First-principles data

Within r2SCAN+rVV10, the (101) surface of In3Al7Sb10 (C222) is found to have a surface formation energy of 0.69 J m-2.

Within DFT-r2SCAN, Ba$_{2}$Nb$_{7}$O$_{8}$S$_{2}$ (I4/mmm, No. 139) is found to have a net magnetization of 0.00 μB per atom.

Within a learned potential, on a structure that the potential relaxed and DFT didn't, CsTi$_{3}$W$_{6}$Si$_{18}$N$_{36}$ (P$\bar{6}$m2, No. 187) is found to have a V$_{MLIP}$ (MLIP-relaxed geometry, not DFT-relaxed) of 13.04 Å3/atom, a MLIP formation energy (MLIP-relaxed structure, no DFT relaxation) of -1.051 eV per atom and a MLIP energy above competing phases (MLIP-relaxed structure, no DFT relaxation) of 73 meV per atom.

NaGdIn11Al3F24 (Cmmm) was studied in DFT-r2SCAN, where its volume per atom equals 18.2 Å3/atom.

An interstitial hydrogen atom (H$_\text{i}$) in Co$_{5}$Ni$_{3}$ (Cmmm, No. 65) was studied in DFT-r2SCAN, where its E$_{b}$ of one added H atom equals -0.20 eV and its relaxation volume of one H interstitial equals 2.0 Å^3.

Within DFT-r2SCAN, the (101) surface of LaCeLuPN5 (Fmmm) is found to have an ionization potential (IP) of 4.32 eV.

The (0001) surface plane of CsTh$_{2}$P$_{3}$ (P$\bar{3}$m1, No. 164) was studied in DFT-r2SCAN, where its ionization potential (IP) equals 1.63 eV.

Within band alignment (HSE06, as a correction to r2SCAN), the (010) surface of ThHfO4 (C2/c) (against: InP) (remark: about 0.9 eV less on a face of like energy) is found to have a hole barrier height Φ$_{h}$ from InP (HSE06) of 2.77 eV.

Within r2SCAN+D4, the (100) surface plane of La$_{6}$(NH$_{2}$)$_{2}$As$_{5}$ (P2$_{1}$/c, No. 14) is found to have a work function of 1.43 eV.

Ta$_{3}$Se$_{2}$ (I4/mmm, No. 139) was studied in r2SCAN+rVV10, where its E$_{exf}$ per unit area equals 29.8 meV/Å^2 and its exfoliation energy E$_{exf}$ (dispersion term omitted) equals 6.6 meV/Å^2.

Within the study of a defect (r2SCAN+rVV10, against HSE06's band edges), an interstitial hydrogen atom (H$_\text{i}$) in BaAg$_{2}$SiSe$_{4}$ (P3$_{1}$21, No. 152) is found to have a defect formation energy at mid-gap under the most favorable growth conditions of 0.95 eV.

Within DFT-r2SCAN, Hf$_{3}$H$_{2}$S$_{2}$ (I4$_{1}$/acd, No. 142) is found to have a net magnetization of 0.00 μB per atom.

A neutral sulfur vacancy defect (v$_\text{S}$) in perovskite BaZrS$_{3}$ was studied in r2SCAN+rVV10, where its M$_{tot}$(with vacancy) − M$_{tot}$(pristine) equals 0.00 μB.

BeZr$_{6}$Cl$_{12}$ (R$\bar{3}$, No. 148) was studied in r2SCAN+rVV10, where its volume per atom equals 23.2 Å3/atom.

ZnCo2F6 (P42/mnm) was studied in DFT-HSE06, where its computed energy band gap equals 4.82 eV.

CsTa2V4Sb6 (C2/m, #12) was studied in r2SCAN+rVV10, where its maximum local moment m$_{max}$ equals 0.65 μB, its magnetisation μ$_{0M}$ equals 0.00 T, its modulus of the electron spin polarization P(E$_{F}$) equals 0.00 % and its energy gain of the FM state over the most stable alternative spin configuration equals -4 meV per magnetic atom.